| formula | system | functional | remark | transition-state energy relative to the separately adsorbed reactants [eV] |
|---|---|---|---|---|
| reaction Ir(C2H4)2(Cp)* + H* → Ir(C2H4)2* + CpH* on Ir(211) | - | r2SCAN+rVV10//rev-vdW-DF2 | the same calculation in rev-vdW-DF2 missed its lab check; an adsorbate's ring lies on the surface, and has nearly left its metal; a lower path, on which other bonds change too, may exist; the path's real top is probably higher; only an estimate, as no saddle converged | 2.04 |
| reaction Ru(C2H5)Cp(CO)2* + O* → Ru(CH3CH)Cp(CO)2* + OH* on Ru(0001) precovered with 7.5 O per nm² | 1.59 nm² cell | r2SCAN+rVV10//rev-vdW-DF2 | the same calculation in rev-vdW-DF2 missed its lab check on clean surfaces' barriers; an adsorbed state may be short-lived | 1.47 |
| reaction of adsorbed NH$_3$ with adsorbed F to give adsorbed NH$_2$ and adsorbed HF on Rh(111) pre-covered with 11.9 F atoms per nm² | 1.01 nm² cell | r2SCAN+rVV10//rev-vdW-DF2 | the same calculation in rev-vdW-DF2 missed its lab check on clean surfaces' barriers; the barrier may be too high, as the path starts above the reactants' lowest state; the saddle has no imaginary mode on a rigid slab; the slab's lower magnetic state isn't used | 1.53 |